DFT-LDA predicts that AlGa2As3 (Imm2, no. 44) (-2% (001) biaxial strain) has a computed lowest direct band-gap energy E_dir of 1.017 eV.
GW (G0W0 from PBE) gives HfO2 (P42/nmc, no. 137) (uniaxial strain ∥ [001]: +2%) a computed lowest direct band-gap energy E_dir of 6.370 eV. In experiments on unstrained HfO2 (phase not stated), the smallest direct gap is 5.9 eV.